Calculated properties

reaction TiCpCl3* + H* → TiCpCl2* + HCl* on Si-terminated C54-TiSi2(111) precovered with 13.9 H per nm², in-plane cell area 1.36 nm² / rev-vdW-DF2 (remark: the surface itself rearranges; may include a further rebuilding of the surface) / stretched Ti-Cl bond length in the TS geometry (bond breaking) 3.35 angstrom / r(Cl···H) of the newly forming bond in the transition structure 1.35 angstrom / TS imaginary mode frequency with a frozen slab (absolute value) 32 cm-1 / net QTAIM charge on the adsorbate in the transition state 0.21 e / zero-point vibrational energy correction to the forward reaction barrier -0.05 eV
reaction Ti(N(CH3)2)2Cl2* → Ti(N(CH3)2)2Cl* + Cl* on Al-terminated Al3Ti(110) precovered with 2.9 CH3CH(CH2)CH3 per nm², in-plane cell area 1.4 nm² / rev-vdW-DF2 (remark: the barrier may be too high, as the path starts above the reactants' lowest state; the layer rearranges into a higher form than its reference, and a lower one may exist; the search may have missed a lower arrangement of the layer) / stretched Ti-Cl bond length in the TS geometry (bond breaking) 3.02 angstrom / TS imaginary mode frequency with a frozen slab (absolute value) 80 cm-1 / zero-point vibrational energy correction to the forward reaction barrier -0.08 eV